Computed values

Sr2TiSnO6 (space group P4/mmm) by PW91 → calculated min. direct gap 2.343 eV
rhombohedral Ge1 Si1 (space group No. 160), +1% biaxial strain in the (11-20) plane by Tersoff (force field) → cell volume per atom 21.6 Å^3/atom
cubic iron monoaluminide (space group No. 221), at 7.5 GPa by DFT-LDA → net magnetic moment μ 0.33 μB/atom
orthorhombic Ca1 Ce1 Cu1 O4 (space group No. 39), -0.5% biaxial strain in the (001) plane by DFT-LDA → cell volume per atom 11.9 Å^3/atom
rhombohedral C2 Ge1 Pb1 (space group No. 160) by GGA-PBE → cell volume per atom 18.1 Å^3/atom
tetragonal Ge1 Hf2 O8 Si1 (space group No. 82) by HSE06@PBE → calculated min. direct gap 6.541 eV
tetragonal As1 Mg1 Na1 (space group No. 129), +1.5% uniaxial strain along [001] by GGA-PBE → mean transverse strain ε_trans -0.329 %
orthorhombic S1 Se1 Sn2 (space group No. 31) by DFT-LDA → calculated min. direct gap 0.910 eV
WCrSe4 (space group P-6m2) by rev-vdW-DF2 → cell volume per atom 19.7 Å^3/atom
orthorhombic Al4 Tb1 (space group No. 74), -1% biaxial strain in the (001) plane by GGA-PBEsol → a-axis length 4.350 angstrom, unit-cell parameter b 6.098 angstrom, length of lattice vector c 13.69 angstrom, density 4.882 g/cm3, avg. NN distance r_NN 2.747 angstrom, shortest Al nearest-neighbour distance 2.597 angstrom [measured: unstrained Al4 Tb1 (phase not stated): density = 4.661 g/cm³ (X-ray density)]
CuSbS2O8 (space group Pm), -1.6% biaxial strain in the (001) plane by GGA-PBEsol → distance from copper to the furthest atom in its first coordination sphere 2.015 angstrom, strain perpendicular to the (001) plane 0.683 %
tetragonal Cu2 Se2 Tl1 (space group No. 139) by PW91 → calculated E_g 0.00 eV
rhombohedral In1 Na1 S2 (space group No. 166), on the lattice of NaBiS2 by HSE06@PBE → calculated E_g 2.29 eV [measured: unstrained In1 Na1 S2 (R-3m): band gap = 2.3 eV]
Ge1 Sb2 Se4, two-dimensional structure by MS2 (remark: doubtful) → electron affinity χ 4.72 eV
orthorhombic zirconium silicate (space group No. 65), on the lattice of TiSiO4 by r²SCAN → calculated E_g 1.82 eV [measured: unstrained ZrSiO4 (phase not stated): band gap = 6.5 eV (approximate)]
monoclinic Al1 Ga3 N2 Sb2 (space group No. 8), at 3 GPa by GGA-PBEsol → cell volume per atom 16.8 Å^3/atom
tetragonal Al8 Lu1 Mn4 (space group No. 139) by GGA-PBEsol → cell volume per atom 14.2 Å^3/atom
orthorhombic Pb1 Sc2 Te4 (space group No. 62) by GGA-PBE → calculated min. direct gap 0.734 eV
cubic perovskite barium titanate by GGA-PBEsol → density 6.122 g/cm3, avg. NN distance r_NN 2.157 angstrom, a-axis length 3.984 angstrom, minimum pair distance r_min around Ti sites 1.992 angstrom [measured: density = 6.02 g/cm³ (cubic), a = 4.012 Å (cubic perovskite, phase stable above 393 K)]
trigonal C2 Ge2 Pb3 Sn1 (space group No. 156) by DFT-LDA → formation enthalpy 0.90 eV per atom
rhombohedral Mo2 O11 V2 (space group No. 166), -1.5% uniaxial strain along [0001], other dimensions held by PBE+D3(BJ) → CBM effective mass 0.64 mₑ
trigonal Cd1 Mg2 O4 Zn1 (space group No. 156) by WC → cell volume per atom 13.0 Å^3/atom
rhombohedral Ge1 Li2 Mo1 Se6 (space group No. 148) by DFT-LDA (remark: doubtful: it includes the strain energy of another functional's geometry) → formation enthalpy -0.39 eV per atom
monoclinic Mg1 O2 Zn1 (space group No. 6), +1% biaxial strain in the (001) plane by rigid-ion Morse (force field) → E_strained − E_unstrained 2.065 meV atom⁻¹, average of the two in-plane principal stresses (tension taken as positive) 3.522 GPa